MACE-MPA-0 (machine-learned potential) run on LaTe3 (lanthanum telluride) (No. 63), freestanding sheet, 1 layer thick (remark: doubtful: it includes the strain energy of another functional's geometry) finished: formation energy = -1.1 eV/atom
PET-OMat-S+D3(BJ) (machine-learned potential) run on 3R-MoSe2, freestanding sheet, 1 layer thick finished: cleavage energy = 0.5 J/m2
DFT (PBEsol) run on TiIrO4 (titanium iridium oxide) (No. 14) finished: formation energy = -2.0 eV/atom
DFT (PBEsol) run on intermetallic LiPd6Cd (No. 123) finished: lattice constant a = 3.904 Å, lattice constant c = 7.721 Å, density = 10.70 g/cm³, mean distance to the nearest neighbour = 2.708 Å, mean distance from Pd to its 12 nearest neighbours = 2.750 Å